First-principles data

crystal	system	theory	remark	quadrupole coupling C_Q of ⁶⁷Zn [MHz]	field-gradient asymmetry η
a-InGaZnO₄	Zn atom (bonded to 4 O; 3.61 Å from the defect) at an O vacancy (charge +2; the missing O was bonded to 1 In and 2 Ga; nearest metals Ga at 1.9 Å, Ga at 2.2 Å, In at 2.3 Å, Zn at 2.8 Å and Zn at 2.9 Å)	DFT-r2SCAN	such values missed their lab check; a learned potential made the glass	23.4	0.61